compound; space group; functional; remark; result; experiment
rock salt PbSe; -; r2SCAN+D3; -; "highest vibrational frequency at Γ including longitudinal-transverse optical splitting 147 cm-1; ν_LO(Γ) 147 cm-1"; zone-centre LO phonon 133 cm⁻¹ (NaCl type, 300 K)
S3 Zr1; P21/m; r2SCAN+D4; -; highest vibrational frequency at Γ including longitudinal-transverse optical splitting 541 cm-1; -
wurtzite ZnO; P63mc; revPBE; -; highest vibrational frequency at Γ including longitudinal-transverse optical splitting 509 cm-1; zone-centre LO phonon 574 cm⁻¹ (wurtzite, A1, bulk sample, Raman spectroscopy)
perovskite KCuF3; I4/mcm; r2SCAN, harmonic; with Born charges and ε∞ in PBEsol+U; highest vibrational frequency at Γ including longitudinal-transverse optical splitting 558 cm-1; -
1T-VSe2; P-3m1; HSE06+D3; the same as without the splitting, since it is a metal in HSE06+D3; highest vibrational frequency at Γ including longitudinal-transverse optical splitting 326 cm-1; -
t-Na3PS4; -; revPBE+D3; -; highest vibrational frequency at Γ including longitudinal-transverse optical splitting 554 cm-1; -
Ti2AlC MAX phase; -; LAK; the same as without the splitting, since it is a metal in LAK; highest vibrational frequency at Γ including longitudinal-transverse optical splitting 653 cm-1; -
MgAl2O4 spinel; Fd-3m; DFT-PBE; -; highest vibrational frequency at Γ including longitudinal-transverse optical splitting 813 cm-1; -
Al2 Mg3 O12 Si3; Ia-3d; HSE06+D3; -; highest vibrational frequency at Γ including longitudinal-transverse optical splitting 1095 cm-1; -
Ca1 O1; -; DFT-HSE06; -; "highest vibrational frequency at Γ including longitudinal-transverse optical splitting 569 cm-1; ν_LO(Γ) 569 cm-1"; zone-centre LO phonon 577 cm⁻¹
Eu1 Ge1 K1 S4; P21; revPBE; the same as without the splitting, since it is a metal in revPBE; highest vibrational frequency at Γ including longitudinal-transverse optical splitting 380 cm-1; -
Eu1 F2; Fm-3m; vdW-DF-cx; the same as without the splitting, since it is a metal in vdW-DF-cx; highest vibrational frequency at Γ including longitudinal-transverse optical splitting 281 cm-1; zone-centre LO phonon 347 cm⁻¹ (fluorite, 298 K)
B1 LiH; -; PBE+D3; -; "highest vibrational frequency at Γ including longitudinal-transverse optical splitting 1149 cm-1; ν_LO(Γ) 1149 cm-1"; zone-centre LO phonon 1129 cm⁻¹ (6Li isotope, infrared reflectivity)
BaFe12O19; P63/mmc; revPBE+D3; "D3 may have made this false; the same as without the splitting, since it is a metal in revPBE+D3"; highest vibrational frequency at Γ including longitudinal-transverse optical splitting 610 cm-1; -
tetragonal BiOCl; -; DFT-HSE06; -; highest vibrational frequency at Γ including longitudinal-transverse optical splitting 554 cm-1; -
corundum-type Mg4Ta2O9; -; r2SCAN, harmonic; -; highest vibrational frequency at Γ including longitudinal-transverse optical splitting 818 cm-1; -